At the GGA-PBEsol level, the SrAu2AgZn2(10-10) surface (P-3m1, No. 164) (11.6 Å film) shows an E_surf of 1.13 J/m^2. At the HISS+SOC level, V3WRh8 (C2/m) (remark: doubtful: it includes the strain energy of another functional's geometry) shows an alloy formation enthalpy from the I4/mmm parent compounds WRh2 and VRh2 of -11.62 meV per atom. According to HSE, SrMg6Ga2 (P4/mmm, No. 123) has a density of electronic states g(E) within roughly 0.4 eV on either side of the Fermi level of 0.335 states/eV per atom. At the DFT-LDA level, InB4P3Sb2 (Cm, No. 8) shows a density of electronic states g(E) within roughly 0.4 eV on either side of the Fermi level of 0.104 states/eV per atom. According to v2-sregTM, ErSF (P4/nmm) (remark: not the ground state) has a net spin moment of 0.99 Bohr magnetons per atom. At the MACE-MPA-0 (machine-learned potential) level, Hf5Te6Se2 (C2/m) shows an enthalpy of formation of -0.94 eV per atom. According to r2SCAN+rVV10, the point defect Mn_Pt in TaPtCuZn (F-43m, No. 216) (1 in 8) has an energy of substitution of 2.07 eV. At the MGGAC level, the point defect Ca_Mg in MgAg2Zn (Fm-3m, No. 225) (1 in 8) shows a density of electronic states g(E) within roughly 0.4 eV on either side of the Fermi level of 0.274 states/eV per atom.